Within DFT-r2SCAN, PuK2CsO5 [Immm] is found to have a splitting between the top valence band and the next same-spin band of 0.00 eV. Zn4RuCe2 [P4/nmm] was studied in DFT-r2SCAN, where its Ru-site Vzz equals 21.4 ×10²¹ V/m², its asymmetry parameter of the electric field gradient at Ru equals 0.01, its Ru NQCC (absolute value) equals 239 MHz, its highest NQR transition frequency for Ru equals 71.6 MHz, its Zn-site Vzz equals 3.92 ×10²¹ V/m² and its asymmetry parameter of the electric field gradient at Zn equals 0.60. Ca2Cu5Au12 [R-3m] was studied in DFT-r2SCAN, where its mean atomic volume equals 18 Å^3/atom. Within DFT-r2SCAN, TiNbAs [Pmmn] is found to have a mean Bader effective charge QB of Ti of 1.25 e, a mean Bader effective charge QB of Nb of 0.41 e and a mean Bader effective charge QB of As of -1.67 e.